First-principles data

r²SCAN gives NbNi9Ge2 in P4/mmm a shortest Ni–Ge distance of 2.48 angstrom, a Ni–Ni nearest-neighbor distance of 2.50 angstrom and a shortest Nb–Ni distance of 2.53 angstrom.
r²SCAN predicts that TaNi₁₄Al in P4/mmm has a theoretical electronic band gap Eg with SOC included of 0.00 eV.
HSE gives MnHClF₂ in P2₁/m a theoretical bandgap of 5.76 eV.
r²SCAN predicts that Sc4Ni3Cu in P4/mmm has an interband imaginary permittivity ε″ at 3 eV of 10 and an interband imaginary permittivity ε″ at 5 eV of 9.0.
r²SCAN predicts that Ti₂CoNiIr₂Al₂ in P4̄m2 has an Al quadrupolar asymmetry parameter ηQ of 0.67, an Al quadrupolar coupling constant CQ (absolute value) of 0.360 MHz and a maximum aluminum nuclear quadrupole resonance (NQR) frequency of 0.101 MHz.
r2SCAN+rVV10 gives C₆H₁₂MnN₈O₄ in P1̄ a mean Bader effective charge QB of Mn of 1.62 e, a mean Bader effective charge QB of C of 0.32 e, a mean Bader effective charge QB of O of -0.97 e, a mean Bader effective charge QB of N of -0.37 e and a mean Bader effective charge QB of H of 0.27 e.
r²SCAN predicts that Na₃In₃SnS₈ in R3̄m has an elastic constant C11 of 110 GPa, an elastic constant C12 of 36.6 GPa, an elastic constant C13 of 19.6 GPa, an elastic constant C33 of 61.0 GPa, an elastic constant C44 of 21.6 GPa and an elastic constant C14 of -2.3 GPa.
r2SCAN+rVV10 predicts that Sn2SbSe in P4mm has an ε1 at 633 nm of -15 and a dielectric loss factor ε″ at 633 nm wavelength of 32.
r²SCAN predicts that ScMg2Ga in P4/mmm has an ε1 at 633 nm of 3.1 and a dielectric loss factor ε″ at 633 nm wavelength of 17.
r2SCAN+rVV10 gives AuNp₂I₈ in P1̄ a density of states at the Fermi level with spin-orbit coupling of 0.21 per eV per atom.
r2SCAN+U+rVV10 gives LiTl₂CrCl₆ in P3̄m1 a Cl quadrupolar coupling constant CQ (absolute value) of 19.3 MHz and a maximum chlorine nuclear quadrupole resonance (NQR) frequency of 9.70 MHz.
r²SCAN predicts that SmIrIn in P6̄2m has a wavelength of the reflectance dip of 580 nm and a reflectivity at the dip of 47 %.
r2SCAN+U gives BiMnGaO₅ in Pbam an elastic constant C11 of 225 GPa, an elastic constant C12 of 124 GPa, an elastic constant C13 of 111 GPa, an elastic constant C22 of 336 GPa, an elastic constant C23 of 124 GPa and an elastic constant C33 of 324 GPa.
r2SCAN+rVV10 gives Ra₃PuSe₇ in Imm2 a mean Bader effective charge QB of Ra of 1.47 e, a mean Bader effective charge QB of Pu of 1.85 e and a mean Bader effective charge QB of Se of -0.90 e.
r²SCAN gives TiNiCu in Pnma an unscreened Drude plasma energy of 3.78 eV, a minimum unscreened plasma energy over polarizations of 3.12 eV, a lowest bulk plasmon energy of 13.92 eV, a solar absorptance at zero transmittance of 47 %, a T_vis of a 10 nm film of 17 % and a spectral extent of optical hyperbolicity of 0.00 eV.
r²SCAN gives CaLa₂HfO₆ in R3 a Vzz at the Ca nucleus of 1.75 ×10²¹ V/m², a Ca quadrupolar asymmetry parameter ηQ of 0.00, a Ca quadrupolar coupling constant CQ (absolute value) of 1.72 MHz, a maximum calcium nuclear quadrupole resonance (NQR) frequency of 0.369 MHz, a Vzz at the Hf nucleus of 7.41 ×10²¹ V/m² and a Hf quadrupolar asymmetry parameter ηQ of 0.00.
r²SCAN gives Nb₃NiC in Cmcm a 4d-projected electron count per Nb site in the occupied bands of 4.1, a DOS-weighted average of E − EF over occupied Nb 4d states of -2.70 eV, a 3d-projected electron count per Ni site in the occupied bands of 8.7, a DOS-weighted average of E − EF over occupied Ni 3d states of -2.51 eV, a 2p-projected electron count per C site in the occupied bands of 3.2 and a DOS-weighted average of E − EF over occupied C 2p states of -4.29 eV.
HSE gives potassium tetraperoxochromate(V) in I4̄2m a theoretical Eg (direct) of 3.94 eV.
r²SCAN gives Mn₂FeGe₃ in Cmmm a volume dependence of the magnetic moment, ∂ln m/∂ln V of 1.23 and a hydrostatic bulk modulus of 126 GPa.
r²SCAN predicts that NaEuPO₄ in Cmcm has a Eu magnetic moment of 6.75 μB.
r²SCAN predicts that MgRh₄Zn₂Si in P4/mmm has an interband imaginary permittivity ε″ at 3 eV of 12 and an interband imaginary permittivity ε″ at 5 eV of 5.3.
r2SCAN + spin-orbit coupling gives Sc₂HfFe in Cmcm a magnetocrystalline anisotropy coefficient of 0.64 MJ/m³ and an anisotropy energy E_ani of 0.32 meV per magnetic atom.
r2SCAN+U+rVV10 predicts that FeCl₆ in P1̄ has a Vzz at the Fe nucleus of -3.74 ×10²¹ V/m² and a Fe quadrupolar asymmetry parameter ηQ of 0.56.
r²SCAN gives Pt₇AuBi₂Sb₂ in I4/mmm a shortest Pt–Sb distance of 2.60 angstrom, a shortest Pt–Bi distance of 2.78 angstrom and a shortest Pt–Au distance of 2.82 angstrom.
r²SCAN gives Cs4UO5 in I4/m an atomic volume of 23.7 Å³ per atom.
r²SCAN predicts that La3Zn9Ga2 in Immm (remark: metallic, and in good metals electrons carry most of the heat) has a K/μ of 2.32, a speed of longitudinal sound waves of 3.98 km/s, a speed of sound (transverse waves) of 2.08 km/s, a mean sound velocity vm of 2.33 km/s, a T_Debye of 257 K and a minimum lattice thermal conductivity of 0.62 W m⁻¹ K⁻¹.
r2SCAN shifted to the HSE06 gap gives Cs2PbTa2O7 in Imm2 a RI (long-wavelength limit) of 2.07, an electronic part of the relative permittivity (εel) of 4.27, a refractive index at 589 nm of 2.11, an optical birefringence (λ → ∞) of 0.038, a birefringence Δn at 589 nm of 0.038 and a Vd of 31.
r²SCAN predicts that Ca₆AuIn₂ in P4₂/mnm (remark: metallic, and in good metals electrons carry most of the heat) has a K/μ of 1.50, a speed of longitudinal sound waves of 3.88 km/s, a speed of sound (transverse waves) of 2.30 km/s, a mean sound velocity vm of 2.55 km/s, a T_Debye of 242 K and a minimum lattice thermal conductivity of 0.48 W m⁻¹ K⁻¹.
r²SCAN predicts that Co₂ZrIn in Fm3̄m has an interband imaginary permittivity ε″ at 0.5 eV of 19, an interband imaginary permittivity ε″ at 0.75 eV of 18, an interband imaginary permittivity ε″ at 1 eV of 18, an interband imaginary permittivity ε″ at 1.25 eV of 15, an interband imaginary permittivity ε″ at 1.5 eV of 15 and an interband imaginary permittivity ε″ at 2 eV of 18.
r2SCAN+U+rVV10 gives HgFeO3 in P21/m a b-axis hole mass mh,b of 0.48 m_0, a hole band mass in a direction inclined at 2° to [100] of 3.3 m_0 and a hole effective mass mh* at 2° from the (001) normal of 5.6 m_0.
r²SCAN gives Mg₄RhPtSi₂ in P6̄m2 a 4d-projected electron count per Rh site in the occupied bands of 8.7, a DOS-weighted average of E − EF over occupied Rh 4d states of -3.12 eV, a 5d-projected electron count per Pt site in the occupied bands of 9.2, a DOS-weighted average of E − EF over occupied Pt 5d states of -4.73 eV, a 3p-projected electron count per Si site in the occupied bands of 3.6 and a DOS-weighted average of E − EF over occupied Si 3p states of -3.74 eV.
r²SCAN gives Ti₄InSnN₂ in P6̄m2 an atomic volume of 14.3 Å³ per atom.